First-principles data

crystal & case & method & remark & result \\
\hline
polar orthorhombic (Pca21) HfO2 with Mg on 6.25% of the cation sites and compensating vacancies on 3.12% of the O sites & stress-free, one quasi-random Hf30Mg2O62 cell, uniform polarization reversal with the polar and spacer layers swapping roles & GGA-PBEsol & not checked against measurements; another path to the same state is lower & polarization reversal barrier 112.8 meV per formula unit \\
Y,Ce-codoped polar orthorhombic (Pca2_1) Hf$_{0.5}$Zr$_{0.5}$O$_{2}$ with Y on 12.5% and Ce on 6.25% of the cation sites and compensating vacancies on 3.12% of the O sites & stress-free, one quasi-random Hf13Zr13Y4Ce2O62 cell, uniform polarization reversal with oxygen crossing the cation planes, through Pbcm & r²SCAN & not checked against measurements; the polar phase is strongly distorted; a more distorted form of the stress-free polar phase is lower & polarization reversal barrier 142.6 meV per formula unit; energy offset of the reversed-polarization state from the starting state, without dopant migration 48.4 meV per formula unit; ½ΔP on switching, c-axis component 75.1 μC cm⁻² \\
polar orthorhombic Hf$_{0.5}$Zr$_{0.5}$O$_{2}$ with Ti substituting for 6.25% of the cations & (111) film at +2% biaxial strain, one quasi-random Hf15Zr15Ti2O64 cell, uniform polarization reversal with oxygen crossing the cation planes, through Pbcm & r²SCAN+rVV10 & not checked against measurements & polarization reversal barrier 158.8 meV per formula unit; energy offset of the reversed-polarization state from the starting state, without dopant migration 3.8 meV per formula unit; ½ΔP on switching, c-axis component 73.9 μC cm⁻²; P$_{s}$ along the film normal 42.2 μC cm⁻² \\
wurtzite Al$_{0.83}$Sc$_{0.17}$N doped with 4.17% Y on the cation sites & stress-free, one quasi-random Al38Sc8Y2N48 cell, lowest unconstrained path found for polarization reversal in 48 formula units & LDA & not checked against measurements & polarization reversal barrier 74.4 meV per formula unit \\
wurtzite Al$_{0.67}$Sc$_{0.33}$N doped with 16.7% B on the cation sites & stress-free, one quasi-random Al24Sc16B8N48 cell, lowest unconstrained path found for polarization reversal in 48 formula units & GGA-PBEsol & not checked against measurements & polarization reversal barrier 48.2 meV per formula unit \\
polar Pca2₁ Hf$_{0.5}$Zr$_{0.5}$O$_{2}$ with cation-site fractions of 12.5% Ga and 12.5% Ta & stress-free, one quasi-random Hf12Zr12Ga4Ta4O64 cell, uniform polarization reversal with the polar and spacer layers swapping roles & r²SCAN & not checked against measurements; another path to the same state is lower & polarization reversal barrier 13.3 meV per formula unit \\
wurtzite AlN with Zn on 8.33% of the cation sites and Si on 8.33% of the cation sites & (0001) film at 0% biaxial strain, one quasi-random Al40Zn4Si4N48 cell, lowest unconstrained path found for polarization reversal in 48 formula units & LDA & not checked against measurements & polarization reversal barrier 91.2 meV per formula unit \\
polar orthorhombic (Pca21) Hf0.5Zr0.5O2 with Si on 3.12% of the cation sites and uncompensated vacancies on 1.56% of the O sites & stress-free, one quasi-random Zr16Hf15SiO63 cell, uniform polarization reversal with oxygen crossing the cation planes, through Pbcm & LDA & not checked against measurements & polarization reversal barrier 138.4 meV per formula unit; energy offset of the reversed-polarization state from the starting state, without dopant migration 10.7 meV per formula unit; ½ΔP on switching, c-axis component 69.0 μC cm⁻² \\